Computed values

Ge2Bi2S5 in P-3m1 by GLLB-SC → electron effective mass m* 0.25 m_e
Bi2NiRuTi2 in I-42d, on the lattice of Ti2RuNiSb2 by DFT (PBEsol) → electron effective mass m* 0.86 m_e
Mo2MgCaN6 in P1, +1% biaxial strain in the (010) plane by SCAN → electron effective mass m* 0.81 m_e
PbNb6O16 in Amm2 by r2SCAN+rVV10 → electron effective mass m* 0.60 m_e
tin(IV) oxide (SnO2) in P63/mmc by DFT (PBEsol) → electron effective mass m* 0.25 m_e; vs measured: SnO2 (P42/mnm): electron mass = 0.3 m_e (density-of-states)
HgNa2Br4 in Cmmm by r2SCAN meta-GGA → electron effective mass m* 0.43 m_e
WSBr4 in P-1, at 0.5 GPa by DFT-LDA → electron effective mass m* 3.16 m_e
C6H5BrN2 in P-1, at 4 GPa by optPBE-vdW (remark: doubtful) → electron effective mass m* 1.81 m_e
SnFeLaBaO6 in Pc by r2SCAN+rVV10 (remark: not the ground state) → electron effective mass m* 2.19 m_e
Bi2O3 in P63mc by TM → electron effective mass m* 0.41 m_e
wolframite-type MgWO4 in P2/c, -0.5% uniaxial strain along [010] by HSE06 hybrid DFT → electron effective mass m* 2.30 m_e
Cu4Mg2SiGeS6Se2 in Cm, at 15 GPa by OFR2 → electron effective mass m* 0.38 m_e
C7H10NO5P in P-1, at 2 GPa by optB88-vdW (remark: doubtful) → electron effective mass m* 2.48 m_e
Nb2MoO8 in Cmm2 by MS-PBEl → electron effective mass m* 1.57 m_e
C11H17NO3 in P1, -0.75% uniaxial strain along [001] by HSE06+D3(BJ) (remark: doubtful) → electron effective mass m* 4.26 m_e
LaCaPTe in R3m by AM05+U → electron effective mass m* 0.37 m_e